Computed values

ZnAg2SiSSe3 (Cm, No. 8) was studied in HSE06, where its computed electronic band gap equals 1.57 eV.
Ba2Mg (I4/mmm) was studied in WC, where its computed electronic band gap equals 0.00 eV.
Within GLLB-SC, tin monoxide (P2_13, No. 198) is found to have a computed electronic band gap of 3.59 eV. When SnO (P4/nmm) is measured, the band gap is 0.7 eV (indirect, approximate).
Within GW (G0W0 from r2SCAN), AlGa2InSb4 (P-42m, No. 111) (biaxial ε_∥ = -1%, (001) plane) is found to have a computed electronic band gap of 0.92 eV.
MoCs2O2S2 (C2/c, No. 15) was studied in B1WC, where its computed electronic band gap equals 3.32 eV.
Within r2SCANh, rhombohedral perovskite potassium niobate is found to have a computed electronic band gap of 3.33 eV.
Pb2SnSiO8 (C2/m, No. 12) was studied in HSE06, where its computed electronic band gap equals 1.58 eV.
Mg2CaSr7Ba2 (I4mm, No. 107) was studied in PBEsol, where its computed electronic band gap equals 0.00 eV.